Simulation summary

Ni5Si, film, in (010) orientation,, about 11 Å thick, with Co for the outermost Ni
functional: HSE
average DOS within approximately ±0.2 eV of the Fermi level: 0.197 states/eV per atom
spin polarization near EF: 45.15 %
largest single-site spin moment (m_max): 2.171 μB

Mo8Ru(110) slab (I4/mmm, tetragonal), 13.2 Å film
functional: HSE
remark: doubtful
average DOS within approximately ±0.2 eV of the Fermi level: 0.718 states/eV per atom